Computed values

Co1 Fe8 [I4/mmm] / r2SCAN meta-GGA / minimum site-exchange energy of two unlike atoms 0.04 eV